Calculated properties

Within r²SCAN+rVV10, CsAuI2Br (space group I4/mmm) is found to have an energy above hull (E<sub>hull</sub>) of 0.0 meV/atom, a cohesive energy of the solid of 2.69 eV atom⁻¹, a ρ<sub>calc</sub> of 5.79 g/cm^3 and a DFT+SOC formation energy of -0.877 eV atom⁻¹. Within r²SCAN+rVV10, C<sub>17</sub>H<sub>10</sub>AgF<sub>5</sub>N<sub>4</sub>O<sub>2</sub> (space group P-1, no. 2) is found to have an energy above hull (E<sub>hull</sub>) of 345 meV/atom, a cohesive energy of the solid of 5.11 eV atom⁻¹ and a ρ<sub>calc</sub> of 2.10 g/cm^3. CH<sub>5</sub>N<sub>7</sub>O<sub>3</sub> (space group C2/c, no. 15) was studied in r²SCAN+rVV10, where its energy above hull (E<sub>hull</sub>) equals 483 meV/atom, its cohesive energy of the solid equals 3.98 eV atom⁻¹ and its ρ<sub>calc</sub> equals 1.85 g/cm^3. Within r2SCAN meta-GGA, Na2MoTe4O12 (space group C2/c) is found to have an energy above hull (E<sub>hull</sub>) of 0.0 meV/atom, a cohesive energy of the solid of 4.18 eV atom⁻¹, a ρ<sub>calc</sub> of 5.08 g/cm^3 and a DFT+SOC formation energy of -1.486 eV atom⁻¹. As measured, Na2MoTe4O12 (C2/c) has a density of 5.086 g/cm³ (calculated from X-ray cell, X-ray diffraction).